Computed values

| formula | space group | method | result | experiment |
|---|---|---|---|---|
| ZnWO4 | P2/c | DFT (r2SCAN) | optical dielectric constant 4.91; minimum optical phonon frequency at q = 0 87 cm^-1; ω_max(Γ) with LO–TO splitting 901 cm^-1 | - |
| NaY(O2)2 | Fddd | hybrid DFT (HSE06) | optical dielectric constant 2.88; minimum optical phonon frequency at q = 0 -55 cm^-1; ω_max(Γ) with LO–TO splitting 976 cm^-1 | - |
| LaBN2 | P21 | DFT (r2SCAN) | optical dielectric constant 6.31; minimum optical phonon frequency at q = 0 98 cm^-1; ω_max(Γ) with LO–TO splitting 1302 cm^-1 | - |
| Ag2PbSnTe3 | Pnma | DFT (r2SCAN) | optical dielectric constant 21.16 | - |
| Na6ZrO5 | I4mm | DFT (r2SCAN) | optical dielectric constant 2.95; minimum optical phonon frequency at q = 0 124 cm^-1; ω_max(Γ) with LO–TO splitting 657 cm^-1 | - |
| Be7GeN6 | R-3m | DFT (r2SCAN) | optical dielectric constant 4.56; wavenumber of the softest optical phonon 160 cm^-1; ω_max(Γ) with LO–TO splitting 1154 cm^-1; negative-permittivity bandwidth in the 770–1250 cm⁻¹ range 29 cm^-1 | - |
| La4(BH4)2(BO3)3(OH) | C2 | hybrid DFT (HSE06) | optical dielectric constant 3.16; minimum optical phonon frequency at q = 0 -142 cm^-1; ω_max(Γ) with LO–TO splitting 3701 cm^-1 | - |
| Cs2Se | Pnma | DFT (r2SCAN) | optical dielectric constant 3.86 | - |
| Rb3Sn2F7 | Fmm2 | DFT (r2SCAN) | optical dielectric constant 2.39; minimum optical phonon frequency at q = 0 -53 cm^-1; ω_max(Γ) with LO–TO splitting 461 cm^-1 | - |
| strontium gallogermanate (Sr3Ga2Ge4O14) | P321 | DFT (r2SCAN) | optical dielectric constant 3.32; minimum optical phonon frequency at q = 0 72 cm^-1; ω_max(Γ) with LO–TO splitting 848 cm^-1; average frequency ω_avg of the polar lattice vibrations 141 cm^-1 | - |
| Ge2As2Se3S2 | P-3m1 | DFT (r2SCAN) | optical dielectric constant 32.87 | - |
| Nd2V2O4(SeO3)4·H2O | C2/c | DFT (r2SCAN) | optical dielectric constant 3.68; wavenumber of the softest optical phonon 44 cm^-1; ω_max(Γ) with LO–TO splitting 3760 cm^-1; largest principal refractive index 1.98; largest principal Born effective charge of V 5.55 e | - |
| calcium pyroniobate (Ca2Nb2O7) | Cc | DFT (r2SCAN) | optical dielectric constant 4.92; minimum optical phonon frequency at q = 0 40 cm^-1; ω_max(Γ) with LO–TO splitting 887 cm^-1; ionic contribution to the static dielectric constant 113.2; average frequency ω_avg of the polar lattice vibrations 79 cm^-1 | - |
| Pb2(BO3)F | P63/m | DFT (r2SCAN) | optical dielectric constant 3.95; minimum optical phonon frequency at q = 0 24 cm^-1; ω_max(Γ) with LO–TO splitting 1344 cm^-1 | - |
| NaCaN | P4/nmm | DFT (r2SCAN) | optical dielectric constant 5.86; minimum optical phonon frequency at q = 0 70 cm^-1; ω_max(Γ) with LO–TO splitting 516 cm^-1; average frequency ω_avg of the polar lattice vibrations 76 cm^-1 | - |
| Bi4Cd2O7I2 | P21 | DFT (r2SCAN) | optical dielectric constant 5.34 | - |
| Na2TaNbO6 | P21/c | DFT (r2SCAN) | optical dielectric constant 5.14; wavenumber of the softest optical phonon -92 cm^-1; ω_max(Γ) with LO–TO splitting 930 cm^-1; largest principal refractive index 2.28; largest principal Born effective charge of Ta 8.78 e | - |
| Sm2ScV3O12 | I41/amd | DFT (r2SCAN) | optical dielectric constant 4.15; wavenumber of the softest optical phonon 66 cm^-1; ω_max(Γ) with LO–TO splitting 981 cm^-1; negative-permittivity bandwidth in the 770–1250 cm⁻¹ range 78 cm^-1 | - |
| MgCN2 | R-3m | DFT (r2SCAN) | optical dielectric constant 3.21; minimum optical phonon frequency at q = 0 260 cm^-1; ω_max(Γ) with LO–TO splitting 2284 cm^-1 | - |
| LaScN2 | R-3m | DFT (r2SCAN) | optical dielectric constant 12.28; wavenumber of the softest optical phonon 42 cm^-1; ω_max(Γ) with LO–TO splitting 554 cm^-1; largest principal refractive index 3.65; largest principal Born effective charge of Sc 4.18 e | - |
| YCuOS | P4/nmm | DFT (r2SCAN) | optical dielectric constant 6.47 | - |
| potassium aluminium tetrafluoride (KAlF4) | P4/mbm | DFT (r2SCAN) | optical dielectric constant 1.94; wavenumber of the softest optical phonon -40 cm^-1; ω_max(Γ) with LO–TO splitting 769 cm^-1 | - |
| KLiP2O6 | P21/c | DFT (r2SCAN) | optical dielectric constant 2.29 | - |
| δ-terbium pyrosilicate | Pnma | DFT (r2SCAN) | optical dielectric constant 3.14; wavenumber of the softest optical phonon 68 cm^-1; ω_max(Γ) with LO–TO splitting 1073 cm^-1; negative-permittivity bandwidth in the 770–1250 cm⁻¹ range 53 cm^-1 | - |
| B2TeO6 | P21/c | DFT (r2SCAN) | optical dielectric constant 3.13; minimum optical phonon frequency at q = 0 86 cm^-1; ω_max(Γ) with LO–TO splitting 1455 cm^-1; average frequency ω_avg of the polar lattice vibrations 358 cm^-1 | - |
| LiB13C2 | Imma | DFT (r2SCAN) | optical dielectric constant 6.67; minimum optical phonon frequency at q = 0 78 cm^-1; ω_max(Γ) with LO–TO splitting 1720 cm^-1 | - |
| ordered Cs0.2Na0.2Li0.6Cl | Pm | DFT (PBEsol) | optical dielectric constant 2.63; minimum optical phonon frequency at q = 0 43 cm^-1; ω_max(Γ) with LO–TO splitting 439 cm^-1; average frequency ω_avg of the polar lattice vibrations 113 cm^-1 | - |
| BaSrTh2N4 | P63/mmc | DFT (r2SCAN) | optical dielectric constant 7.42 | - |
| Ca5Ga2As6 | Pbam | DFT (r2SCAN) | optical dielectric constant 10.43; minimum optical phonon frequency at q = 0 55 cm^-1; ω_max(Γ) with LO–TO splitting 272 cm^-1 | - |
| Rb2TiOCl4 | P4mm | DFT (r2SCAN) | optical dielectric constant 2.75 | - |
| sodium aluminum dioxide (NaAlO2) | Fd-3m | DFT (r2SCAN) | optical dielectric constant 2.41; minimum optical phonon frequency at q = 0 -231 cm^-1; ω_max(Γ) with LO–TO splitting 1054 cm^-1 | - |
| B2 common salt | - | DFT (r2SCAN) | optical dielectric constant 2.58; wavenumber of the softest optical phonon 95 cm^-1; ω_max(Γ) with LO–TO splitting 231 cm^-1; Na vibrational wavenumber (in phase with its own images) 120 cm^-1 | NaCl (NaCl structure, Fm-3m): electronic permittivity = 2.25 (square of refractive index) |